When Os_Ga in hexagonal GaN (charge +3, spin 1, about C3v symmetry, nucleus: Os with 4 N at 1.86 to 1.88 Å, part of the defect and with the most spin) is calculated with DD-PBE0 on HSE06 geometries (remark: transition-metal guests' couplings missed their lab check; much of the isotropic part may be the PAW potential's error; the PAW potential made test molecules' isotropic parts too large; the orbital term is left out, and may be large; the isotropic part lacks core polarization), the isotropic ¹⁸⁹Os hyperfine coupling a is -227 MHz.

We ran DD-PBE0 on HSE06 geometries on Os_Ti in rutile TiO2 (No. 136) (charge +2, spin 1, about C2h symmetry, nucleus: Os with 6 O at 1.87 to 1.95 Å, part of the defect and with the most spin) (remark: transition-metal guests' couplings missed their lab check; much of the isotropic part may be the PAW potential's error; the PAW potential made test molecules' isotropic parts too large; the orbital term is left out, and may be large; the isotropic part lacks core polarization) and found that its isotropic ¹⁸⁹Os hyperfine coupling a is -295 MHz.